Computed values

According to r²SCAN, interstitial C at the Σ3 (112)[1-10] symmetric tilt grain boundary in L12 Al3Sc (0.61 solute atoms per nm²) has a shortest C-Al contact of 1.98 Å, a shortest C-Sc contact of 2.18 Å and a Δδ_n (normal expansion, relative to clean GB) of 0.01 Å.
According to r²SCAN, C_i migration in CuAl2 (I4/mcm, #140) (at the highest saddle for diffusion in three dimensions, C next to 2 Al and 2 Cu) has a nearest C–Al separation of 1.90 Å, a nearest C–Cu separation of 2.07 Å, a distance from C to the nearest ideal Al lattice site of 1.43 Å and a carbon hopping distance of 2.30 Å.